DFT results

r2SCAN shifted to the HSE06 gap run on orthorhombic CaYCuTe₂S in Cmcm finished: theoretical energy difference ΔE (absorption onset minus band gap) = 0.63 eV, direct absorption edge (α = 10 μm⁻¹) = 2.88 eV, direct absorption coefficient at 589 nm = 3.6 per μm, ideal solar cell efficiency for a 0.5 μm thick absorber with direct absorption only = 15.4 %
r2SCAN+rVV10 run on tetragonal Rb₂SnIBr₅ in I4mm finished: theoretical band gap = 1.11 eV
DFT (r2SCAN) run on rhombohedral Ca₂Mg₃Pd in R-3m finished: CIELAB lightness L* = 90, CIELAB a* = -4, b* = 14, chroma in the CIE L*a*b* colour space = 14
r2SCAN+rVV10 run on monoclinic C₁₅H₅BBr₆F₂N₂ in C2/c finished: number of electrons in occupied 2p states per C atom = 2.6, barycentre of the filled part of the C 2p band referenced to the valence band edge E_v = -5.09 eV, number of electrons in occupied 1s states per H atom = 0.7, barycentre of the filled part of the H 1s band referenced to the valence band edge E_v = -5.63 eV, number of electrons in occupied 2p states per B atom = 1.0, barycentre of the filled part of the B 2p band referenced to the valence band edge E_v = -7.20 eV